Computed values

crystal, symmetry, system, expt., method, remark, formation energy per atom [eV atom⁻¹]
beta-Ge₃N₄, P6₃/m, -, Ge3N4 (phase not stated): formation enthalpy -65.3 kJ/mol (298 K), LDA, -, -0.47
monoclinic Nb₂Mo₂Se₅S, Pm, -, -, PET-OMat-S (machine-learned potential), -, -0.67
monoclinic VSn₂S₆, C2/m, "isolated sheet, 1L", -, LDA, doubtful: it includes the strain energy of another functional's geometry, -0.53
hexagonal HfZrFe₄, P6̄m2, -, -, r2SCAN, doubtful: it includes the strain energy of another functional's geometry, -0.18
hexagonal La₂Sn, P6₃/mmc, -, -, PBE, -, -0.60
hexagonal Hg₃AsSe₃SI, P6₃mc, "isolated sheet, 1L", -, PBE+D3(BJ), -, -0.10
hexagonal WN, P6̄m2, -, "formation enthalpy -24.5 kJ/mol (δ, WC-type, 298 K)", PBE, doubtful: it includes the strain energy of another functional's geometry, -0.08
monoclinic MoReS₂Se₂, Cm, -, -, PBE+D3(BJ), -, -0.56
BaSrZrTiO6, Pmmm, -, -, PBE, doubtful: it includes the strain energy of another functional's geometry, -3.16
monoclinic Ta₂W₄C₃N₃, Cm, -, -, PET-OMat-S (machine-learned potential), -, -0.50
1T-PtSe₂, -, -, -, PBE, doubtful: it includes the strain energy of another functional's geometry, -0.36
PtBiTe, P213, -, -, PBE, -, -0.33